Computed values

Compound	System	Theory	Remark	Result
melt-quenched amorphous InGaZnO4 (quench rate 270 K/ps)	Ga atom (bonded to 4 O; 3.23 Å from the defect) at an O vacancy holding one H (charge -1; as H on metal; the missing O was bonded to 2 In and 2 Zn; nearest metals Zn at 1.7 Å, Zn at 1.9 Å, In at 2.7 Å, In at 2.7 Å and Ga at 3.2 Å)	r2SCAN	not checked against measurements; a learned potential made the glass; metals trap two of the electrons, and in HSE06 such forms are almost never as stable as charge +1; includes a lasting rearrangement of the glass; without the cell's charged background, about 0.2 eV higher per unit of positive charge; with the core hole its sign may differ	Ga 1s binding energy shift without final-state effects, relative to the Ga average in the defect-free film -0.20 eV; Ga 1s binding energy shift in the initial-state approximation, relative to the same atom without the defect 0.02 eV
isolated Ne⁰–Cs⁰ atom pair	lowest electronic state found, classical scattering by the repulsive part of the potential, by centre-of-mass energy	scalar-relativistic LDA	not checked against measurements	MTCS at 100 eV 3.57 Å²; MTCS at 300 eV 2.14 Å²; MTCS at 1000 eV 1.06 Å²
amorphous SiO2 with 4.1×10¹⁴ OH/cm²	reaction O-H* + HfI4 → O-HfI3* + HI at a full inhibitor layer of acetic acid (bound by AcOH + OH* → C2H3O2* + H2O; 3.4 per nm²), less one molecule per cell,, 1.45 nm² cell, gas at 10 Pa	transition-state theory on optB88-vdW//r2SCAN+rVV10	not checked against measurements; an unconfirmed saddle; one patch of a glass that a learned potential made; the separated products may be too high; the slab has a lower form; with estimated vibrations	log10 of the net turnover frequency in s⁻¹ at 150 °C, neglecting competing reactions 4.0; log10 of the net turnover frequency in s⁻¹ at 250 °C, neglecting competing reactions 3.9; log10 of the net turnover frequency in s⁻¹ at 350 °C, neglecting competing reactions 3.9
rhombohedral-stacked WS2 bilayer in the AbA BcB configuration	at -1% biaxial strain, sites lettered from the bottom, anions in capitals	HSE06 on r2SCAN+rVV10 geometries	not checked against measurements	energy difference between the two topmost valence bands at K 50 meV; difference in mean electrostatic potential at the atomic sites (upper layer minus lower) -44.1 mV